Computed values

With HSE06, we obtain for SnGeO₃ (R3m, rhombohedral) a DOS near E_F (about ±0.4 eV) of 0.155 states/eV per atom.

With MS2, we obtain for AgMgZn₄ intermetallic (P6̄, hexagonal) a DOS near E_F (about ±0.4 eV) of 0.220 states/eV per atom.

Calculations on HfVGe (P4/nmm) with WC yield a DOS near E_F (about ±0.4 eV) of 0.465 states/eV per atom.

With HISS, we obtain for TaWNi intermetallic (Ima2, orthorhombic) a DOS near E_F (about ±0.4 eV) of 0.427 states/eV per atom, a shear modulus (VRH average) of 153.4 GPa, a VRH Young's modulus of 391.3 GPa, a highest Γ-point phonon frequency of the simulation cell of 385.8 1/cm, a polycrystalline Poisson's ratio ν (Hill average) of 0.275 and a polycrystalline P-wave velocity of 5.537 km/s.

Calculations on Nb5RuCN5 (P3m1) with PBEsol yield a DOS near E_F (about ±0.4 eV) of 0.524 states/eV per atom.

Calculations on Y₅Zn intermetallic (P4/mmm, tetragonal) with TM yield a DOS near E_F (about ±0.4 eV) of 1.425 states/eV per atom.

With WC, we obtain for TiAgGa intermetallic (Amm2, orthorhombic) (in the ScAgGa lattice) a DOS near E_F (about ±0.4 eV) of 0.917 states/eV per atom.

With PBEsol, we obtain for SrYAl₂Ga₂ intermetallic (Imm2, orthorhombic) a DOS near E_F (about ±0.4 eV) of 0.506 states/eV per atom, a shear modulus (VRH average) of 46.75 GPa, a VRH Young's modulus of 113.5 GPa, a highest Γ-point phonon frequency of the simulation cell of 332.2 1/cm, a polycrystalline Poisson's ratio ν (Hill average) of 0.214 and a polycrystalline P-wave velocity of 5.085 km/s.

Calculations on Pt4Ag6LiAu (I4/mmm) with AM05 (remark: doubtful) yield a DOS near E_F (about ±0.4 eV) of 0.479 states/eV per atom.

Calculations on Mo6RuAlC4 (P-6m2) with rev-vdW-DF2 yield a DOS near E_F (about ±0.4 eV) of 0.671 states/eV per atom.

Calculations on hafnium tantalum tungsten silicide (Hf₄TaW₃Si₄) (I4̄2m, tetragonal) with HSE06 yield a DOS near E_F (about ±0.4 eV) of 0.374 states/eV per atom.

Calculations on fluorite-type YH₂ with rMS-RPBEl yield a DOS near E_F (about ±0.4 eV) of 0.220 states/eV per atom.